First-principles data

Crystal  Case  Theory  Result
Co(CO)3(NO) adsorbed on α-cristobalite SiO2(101) with 4.9 single silanols per nm²  coverage 0.61 per nm², intact  r2SCAN+rVV10  shortest hydrogen bond donated by surface O-H groups, H···O distance 2.06 Å; maximum change in Co–C bond length upon adsorption -0.010 Å
tetrahydrofuran adsorbed on hydroxylated α-Al2O3(0001), with 15.3 bridging OH per nm²  coverage 0.73 per nm², intact  r2SCAN+rVV10  shortest hydrogen bond donated by surface O-H groups, H···O distance 1.83 Å; largest change in C-C bond length on adsorption 0.018 Å
Ru(acac)3 adsorbed on β-Si3N4(0001) with 6.0 NH2 and 6.0 NH per nm²  coverage 0.67 per nm², intact  r2SCAN+rVV10  shortest H-bond distance r(H···O), surface N-H donor 2.16 Å; maximum change in Ru–O bond length upon adsorption 0.026 Å; maximum change in C–O bond length upon adsorption 0.016 Å; largest change in C-C bond length on adsorption 0.014 Å
SiH3(NiPr2)/Si(100)-(2×1) with OH and H on opposite ends of each dimer and every OH on the same side of the row  coverage 0.85 per nm², intact  r2SCAN+rVV10  shortest H-bond distance r(H···N), surface O-H donor 1.77 Å; maximum change in Si–N bond length upon adsorption 0.032 Å; maximum change in C–N bond length upon adsorption 0.023 Å